Simulation summary

## tetragonal Ga2S2Te (I41md), Ta substituting for Ga (Ta_Ga), 1 of 16 replaced
DFT-r2SCAN results
energy of substitution: 1.75 eV

## famatinite Cu3SbS4, Au substituting for Sb (Au_Sb), 1 of 4 replaced
DFT-r2SCAN results
lattice parameter along the a axis: 5.361 Å
c: 10.64 Å
average nearest-neighbor distance at the 4-coordinate dopant site: 2.407 Å
ΔV/V (per-atom volumes): -1.266 %